Calculations on W-substitutional Lu in freestanding ML 2H-WS2 with r2SCAN+rVV10 (remark: a further charge may be stable) yield a stable defect charge q (EF = midgap) of -1 e.